Computed values

SrBiAs in Cmcm, (001) surface, 10.8 Å film
functional: SG4
remark: doubtful
D(E) averaged from about 0.2 eV below to about 0.2 eV above EF: 0.623 states/eV per atom

TiS2I2, antimony-on-sulfur substitution (Sb(S)) (site 1 of 2) in a sheet, substitution level 1/12
functional: vdW-DF-C09
remark: doubtful: it includes the strain energy of another functional's geometry
ΔE_sub: 1.85 eV

TaW3S3Se5 in P1, bismuth-on-tungsten substitution (Bi(W)) (next to 1 S and 5 Se), substitution level 1/6
functional: MS-B86bl
D(E) averaged from about 0.4 eV below to about 0.4 eV above EF: 0.434 states/eV per atom

Ti2MoNi9 in P4/mmm, neutral nickel vacancy defect (Vac(Ni)) (site 1 of 4), 48 atoms per supercell
functional: LDA
D(E) averaged from about 0.4 eV below to about 0.4 eV above EF: 1.020 states/eV per atom